1. ZnSiN2 (I-42d): HSE volumetric mass density 4.921 g/cc, mean nearest-neighbour (NN) spacing 1.820 angstrom, cell parameter a 4.448 angstrom, c-axis lattice parameter 8.288 angstrom, mean bond length between the Zn site and its 4 nearest neighbours 2.044 angstrom